r²SCAN run on MnGaN2 [I-42d] (remark: the magnetic order is undecided) finished: highest magnetic moment on any atom = 3.09 Bohr magnetons, magnetization = 0.00 T, absolute value of the spin polarization at EF = 0.00 %
r2SCAN+rVV10 run on BiGaO2 [Pna21] finished: magnetization M = 0.00 μB/atom
r²SCAN run on Sr2ReO4 [I4/m], (121) surface finished: ionization potential = 3.88 eV
r²SCAN run on Ba2SrNb2As4 [P2_1/c] finished: V/N = 29.1 A^3/atom
r²SCAN run on ilmenite potassium metaantimonate finished: formation enthalpy = -1.78 eV atom⁻¹
r2SCAN+U+rVV10 run on AgMnSbO4F2 [Immm] finished: magnetization M = 0.00 μB/atom
DD-RSH-CAM run on aluminium orthophosphate (AlPO4) [P-43m] finished: theoretical Eg = 9.09 eV; vs experiment: AlPO4 (phase not stated): optical gap = 8.1 eV
r2SCAN+rVV10 run on molybdenum tetrasulfide (MoS4) [Pm] finished: magnetization M = 0.00 μB/atom
HSE06 run on PbCuO2 [Imma] finished: average altermagnetic spin splitting (HSE06) = 0.049 eV
r²SCAN run on α-zirconium finished: density = 6.45 g cm⁻³, energy relative to competing phases = 12 meV atom⁻¹, cohesive energy = 5.68 eV atom⁻¹, DOS(EF) = 0.76 per eV per atom; vs experiment: density = 6.49 g/cm³ (hcp, 298 K), cohesive energy = 6.31 eV per atom (sublimation energy)
derived from diffusion Monte Carlo on cohesion (with LDA's fixed nodes) and from the RPA on formation and cohesion (on r2SCAN's orbitals) run on tetraboron carbide (B4C) [Cmc2_1] finished: cohesive-energy deficit in the random-phase approximation (RPA) = 0.43 eV atom⁻¹
r²SCAN run on cupric chromate (CuCrO4) [Cmcm] finished: formation enthalpy = -1.44 eV atom⁻¹